Computed values

single Ru adatom at a square-microfacet (A-type) step on Ru(0001) with Co occupying every third site along its edge by RPBE (remark: functionals disagree on its spin; the added element's arrangement is assumed) -> E_step − E_terrace (adatom at the lower step edge) -0.900 eV
isolated Au adatom at the A step of stepped Ag(111) (square microfacet) by DFT (PBEsol) -> E_step − E_terrace (adatom at the lower step edge) -0.636 eV
single Bi atom adsorbed at a close-packed step of Ni(100) by r²SCAN+rVV10 -> E_step − E_terrace (adatom at the lower step edge) -0.219 eV
single Fe atom adsorbed at a close-packed step of Ir(100) by DFT (PBEsol) -> E_step − E_terrace (adatom at the lower step edge) -0.274 eV
isolated Co adatom at the A step of stepped Zr(0001) (square microfacet) by RPBE (remark: the program warned about an electronic state; functionals disagree on its spin; the slab's magnetism may be an artefact) -> E_step − E_terrace (adatom at the lower step edge) -0.656 eV
lone aluminum adatom at an A step on Al(111) whose edge has magnesium in every second site by DFT (PBEsol) (remark: the adatom is metastable, as it's lower once it enters or rearranges the surface; the added element's arrangement is assumed) -> E_step − E_terrace (adatom at the lower step edge) -0.674 eV
isolated Pt adatom at the A step of stepped Rh(111) (square microfacet) by RPBE -> E_step − E_terrace (adatom at the lower step edge) -0.926 eV
isolated Cu adatom at the A step of stepped Hf(0001) (square microfacet) by RPBE (remark: the slab's magnetism may be an artefact) -> E_step − E_terrace (adatom at the lower step edge) -0.363 eV